We ran r2SCAN on neutral v_Si (site 3 of 4) in ordered Sn₀.₀₆₂₅Si₀.₄₃₇₅Ge₀.₅ (P-42m, tetragonal) (32-atom host supercell, chemical potentials taken from the elemental phases) and found that its defect formation enthalpy ΔHf is 2.7 eV. We ran r2SCAN+SOC on neutral v_Al (site 2 of 3) in Ag₃Al₄AuSr₂ (P-4m2, tetragonal) (30-atom host supercell, chemical potentials taken from the elemental phases) (remark: doubtful: it includes the strain energy of another functional's geometry) and found that its defect formation enthalpy ΔHf is 1.2 eV. When N_O (site 3 of 5) in alpha-nickel molybdate (3.12% N doping) is calculated with optB88-vdW, the calculated energy gap between occupied and unoccupied states is 0.355 eV. We ran PBEsol on neutral Au_Sc in AuPtSc (I4mm, tetragonal) (27-site supercell) and found that its near-Fermi-level density of states (DOS, window half-width ≈ 0.4 eV) is 0.452 states/eV per atom. When Br_S (site 1 of 3) in germanium disulfide (Fdd2, orthorhombic) (1-in-24 replacement) is calculated with DD-r2SCANH (remark: doubtful), the calculated maximum bandgap in the neighbourhood of the Fermi energy is 2.369 eV. As measured, undoped GeS2 (amorphous) has an optical gap of 3.2 eV (298 K, approximate). We ran rev-vdW-DF2 on ordered Cd₀.₂₅Hg₀.₇₅O (Pm, monoclinic) and found that its volume is 16 Å^3/atom. When BaIn4Ge2 (P42/mnm) is calculated with PET-OMat-S (machine-learned potential), the lowest zone-center optical phonon frequency (negative if imaginary) is 20.51 cm^-1. When CaGa₂Mg₅(010) (Immm, orthorhombic) (film thickness 12.6 Å) is calculated with BLYP (remark: doubtful: it includes the strain energy of another functional's geometry), the γ_surf is 0.5 J/m^2. We ran LDA on neutral Cᵢ in Al₆CuTi (Cmmm, orthorhombic) (32-atom host supercell, chemical potentials taken from the elemental phases) (remark: doubtful: it includes the strain energy of another functional's geometry) and found that its defect formation enthalpy ΔHf is 1.7 eV. When ordered Mg₀.₂₅Cd₀.₇₅Te (Cm, monoclinic) is calculated with r2SCAN+D3(BJ)-ATM (remark: doubtful: it includes the strain energy of another functional's geometry), the ΔHf is -0.7 eV atom⁻¹. We ran SevenNet-0 (machine-learned potential) on HfSc2PdCu2Zn3 (Amm2) and found that its compression modulus is 104 GPa. When the (11-20) surface of In3Ga2PSb4 (R3m) (4.4 Å film) is calculated with HSE06, the calculated band gap Eg is 1.8 eV. When neutral v_Cl (site 3 of 3) in C₃Cl₄Se₂ (P2₁/m, monoclinic) (36-site supercell) is calculated with optB88-vdW, the total magnetization of the cell is 1 Bohr magnetons and the largest local spin magnetic moment μ_spin is 0.424 Bohr magnetons. We ran MACE-MPA-0 (machine-learned potential) on Ge_N (5-fold site) in BC₃K₂N₃ (Fdd2, orthorhombic) (1-in-12 replacement) (remark: doubtful: it relaxed to a cell whose proportions differ from the given one's by over 8%) and found that its substitutional energy is 3.1 eV. We ran PBEsol+DMFT on MoSi₂Ta₃ (Fmm2, orthorhombic) and found that its max. long-lived d moment (PM state) is 0.146 Bohr magnetons, its maximum instantaneous local moment of a d shell is 1.757 Bohr magnetons and its quasiparticle mass enhancement is 1.041. When ruthenium monoboride(010) (Immm, orthorhombic) (film thickness 12.3 Å) is calculated with r2SCAN, the near-Fermi-level density of states (DOS, window half-width ≈ 0.2 eV) is 0.452 states/eV per atom.